Calculated properties

HSE06 on r²SCAN geometries run on low-density non-crystalline InGaZnO₄ (mass density 5.24 g/cm³), O atom (bonded to 2 Ga and 1 Zn; 3.86 Å from the defect) at an O vacancy holding two H (charge +2; as one H on metal and a hydroxyl; the missing O was bonded to 2 Ga and 1 Zn; nearest metals Ga at 1.8 Å, Zn at 2.0 Å, Ga at 2.7 Å, Zn at 3.1 Å and Zn at 3.6 Å) (remark: such values missed their lab check; a learned potential made the glass) finished: ¹⁷O C_Q = 5.42 MHz